[r2SCAN meta-GGA] Y₂MnCoSi₂C [Cm]: Co–C nearest-neighbor distance = 1.80 Å, Mn–C nearest-neighbor distance = 1.81 Å, Co–Si nearest-neighbor distance = 2.31 Å, Y–C nearest-neighbor distance = 2.56 Å
[r2SCAN meta-GGA] YAu₃Zn₂ [P6₃/mmc]: atomic volume = 19 A^3/atom
[r2SCAN meta-GGA] Ti₂MoAl [Fm-3m]: mean Bader basin volume V_Bader of Ti = 11.1 Å^3, mean Bader basin volume V_Bader of Mo = 23.8 Å^3, mean Bader basin volume V_Bader of Al = 17.5 Å^3
[r2SCAN+rVV10] Cs₅AuP₂ [P6₃/mmc]: DOS effective mass md* of the conduction band = 0.41 m₀, effective density of states in the conduction band at room temperature = 6.7e+18 cm⁻³, CB1–CB2 separation = 0.39 eV, mh = 1.2 m₀, hole DOS mass mdh = 2.4 m₀, valence-band effective DOS at room temperature = 9.3e+19 cm⁻³
[r2SCAN meta-GGA] Y₃NiGa₃Ge₂ [P-62m]: spectral position of the reflectivity minimum = 580 nm, reflectance at the dip = 49 %
[r2SCAN meta-GGA] Mn₂FeCo₂IrAl₂ [P-4m2]: real part of the dielectric function at 633 nm = 7.2, imaginary relative permittivity (2nk) at 633 nm = 23
[r2SCAN meta-GGA] V₂MoCr [P4/mmm]: V–Cr nearest-neighbor distance = 2.59 Å, V–Mo nearest-neighbor distance = 2.62 Å
[r2SCAN+rVV10] WO₂F₂ (tungsten dioxydifluoride) [Cmcm]: mh* along a = 1.1 m₀, b-axis hole mass mh,b = 1.2 m₀
[r2SCAN meta-GGA] V4ZnGeC2 [P-6m2]: atomic volume = 12 A^3/atom
[r2SCAN+rVV10 shifted to the HSE06 gap] Ba₂MgZrSe₅ [Cmc2₁]: calculated onset–gap separation (E_onset − E_gap) = 0.40 eV, optical absorption edge at 10 μm⁻¹ (direct transitions only) = 2.80 eV, α at 589 nm (direct transitions only) = 1.7 per μm, limiting efficiency of a 0.5-micrometre-thick solar cell based on the direct absorption spectrum = 19.3 %
[r2SCAN meta-GGA] Sc₂PtSi₂ [P4/mbm]: elastic constant C11 = 259 GPa, elastic constant C12 = 114 GPa, elastic constant C13 = 79.1 GPa, elastic constant C33 = 221 GPa, elastic constant C44 = 95.6 GPa, elastic constant C66 = 108 GPa
[r2SCAN meta-GGA] Zr9Pd11 [I4/m]: mean Bader basin volume V_Bader of Zr = 14.0 Å^3, mean Bader basin volume V_Bader of Pd = 22.0 Å^3